DFT results

Compound & Symmetry & System & Method & Ground-state direct-exciton binding energy [eV] & Lowest optically allowed excitonic transition energy [eV] & Refractive index at 589 nm including excitonic effects \\
\hline
SrO$_{2}$ & Pna2$_{1}$, no. 33 & on the lattice of CaO2 & HSE06+BSE & 2.677 & 4.887 & 1.901 \\